Computed values

With r2SCAN on HSE06 geometries, we obtain for the (La(Al) + V(O)) complex in alpha-aluminium oxide (No. 167) (charge +1, spin 1/2, about C1 symmetry, nucleus: O with 4 Al at 1.81 to 1.98 Å, 1.81 Å from the atom with the most spin) a quadrupole coupling eQVzz/h of ¹⁷O of 2.32 MHz and a net spin on the atom (in its Voronoi cell) of 0.025 electrons.

Calculations on Mn on Ge's site in rutile GeO2 (P42/mnm) (charge -1, spin 2, about D2h symmetry, nucleus: O with 3 Ge at 1.86 to 1.93 Å, 3.45 Å from the atom with the most spin, mean of 4 alike) with r2SCAN on HSE06 geometries yield a quadrupole coupling eQVzz/h of ¹⁷O of 7.77 MHz and a net spin on the atom (in its Voronoi cell) of 0.003 electrons.

Calculations on the point defect Sc(Hf) in monoclinic hafnium dioxide (charge +1, spin 1, about C1 symmetry, nucleus: O with 3 Hf at 2.04 to 2.14 Å, 2.71 Å from the atom with the most spin) with r2SCAN on HSE06 geometries (remark: a lower, rearranged state exists) yield a quadrupole coupling eQVzz/h of ¹⁷O of 0.75 MHz and a net spin on the atom (in its Voronoi cell) of 0.053 electrons.

Calculations on Al on In's site next to N on O's site in bixbyite In2O3 (Ia-3) (charge 0, spin 1/2, on the In site with 6 O at a mean 2.18 Å, about C1 symmetry, nucleus: O with 1 Al at 2.01 Å and 3 In at 2.21 to 2.26 Å, 2.68 Å from the atom with the most spin) with r2SCAN on HSE06 geometries yield a quadrupole coupling eQVzz/h of ¹⁷O of 2.13 MHz and a net spin on the atom (in its Voronoi cell) of 0.069 electrons.

Calculations on Cr on Zr's site in monoclinic ZrO2 (P21/c) (charge -1, spin 3/2, about C1 symmetry, nucleus: O with 3 Zr at 2.08 to 2.14 Å, 2.79 Å from the atom with the most spin) with r2SCAN on HSE06 geometries yield a quadrupole coupling eQVzz/h of ¹⁷O of 1.86 MHz and a net spin on the atom (in its Voronoi cell) of 0.015 electrons.

Calculations on the point defect Mn(La) in A-lanthanum(III) oxide (charge +2, spin 1, about C3v symmetry, nucleus: O with 1 Mn at 1.73 Å and 3 La at 2.46 Å, 1.73 Å from the atom with the most spin) with r2SCAN on HSE06 geometries yield a quadrupole coupling eQVzz/h of ¹⁷O of -5.96 MHz and a net spin on the atom (in its Voronoi cell) of 0.081 electrons.

With r2SCAN on HSE06 geometries, we obtain for the point defect K(i) in alpha-quartz silicon dioxide (charge 0, spin 1/2, about C1 symmetry, nucleus: O with 2 Si at 1.61 to 1.74 Å and 1 K at 2.40 Å, 1.74 Å from the atom with the most spin) (remark: this charge is never the stable one) a quadrupole coupling eQVzz/h of ¹⁷O of -6.08 MHz and a net spin on the atom (in its Voronoi cell) of 0.023 electrons.

With r2SCAN on HSE06 geometries, we obtain for the (W(In) + V(Ga)) complex in monoclinic InGaZnO4 (IGZO) (No. 10) (Ga and Zn ordered in rows, charge -1, spin 1/2, on the In site with 6 O at a mean 2.19 Å, about C1 symmetry, nucleus: O with 1 W at 2.00 Å, 1 Ga at 2.09 Å and 2 In at 2.27 to 2.31 Å, 2.0 Å from the atom with the most spin) (remark: sensitive to the k-mesh; the sign means little, as η is near 1) a quadrupole coupling eQVzz/h of ¹⁷O of 1.29 MHz.

Calculations on the (Al(Si) + Si(Hf)) complex in zircon-type hafnium orthosilicate (charge 0, spin 1/2, about C1 symmetry, nucleus: O with 1 Si at 1.63 Å and 2 Hf at 2.13 to 2.24 Å, 4.92 Å from the atom with the most spin) with HSE06 (remark: a lower, rearranged state exists; the sign means little, as η is near 1) yield a quadrupole coupling eQVzz/h of ¹⁷O of -2.79 MHz and a field-gradient asymmetry η of 0.90.

Calculations on the (Cl(O) + Mg(Ga)) complex in β-gallia (charge +1, spin 1/2, on the O site with 3 Ga at a mean 1.91 Å and the Ga site with 6 O at a mean 2.00 Å, about C1 symmetry, nucleus: O with 2 Ga at 1.92 to 2.09 Å and 1 Mg at 2.17 Å, with the most spin) with r2SCAN on HSE06 geometries yield a quadrupole coupling eQVzz/h of ¹⁷O of -10.9 MHz and a net spin on the atom (in its Voronoi cell) of 0.730 electrons.

With r2SCAN on HSE06 geometries, we obtain for the point defect Bi(Ti) in anatase titania (charge 0, spin 1/2, about D2d symmetry, nucleus: O with 3 Ti at 1.88 to 2.04 Å, 4.35 Å from the atom with the most spin, mean of 4 alike) (remark: this charge is never the stable one) a quadrupole coupling eQVzz/h of ¹⁷O of -1.08 MHz and a net spin on the atom (in its Voronoi cell) of 0.015 electrons.

With r2SCAN on HSE06 geometries, we obtain for the point defect Ni(Ti) in tetragonal strontium titanium oxide (charge -1, spin 1/2, about C1 symmetry, nucleus: O with 1 Ti at 1.84 Å, 1 Ni at 2.05 Å and 4 Sr at 2.66 to 2.76 Å, 2.05 Å from the atom with the most spin, mean of 2 alike) (remark: some of the distortion may be the host's own) a quadrupole coupling eQVzz/h of ¹⁷O of -1.62 MHz and a net spin on the atom (in its Voronoi cell) of 0.076 electrons.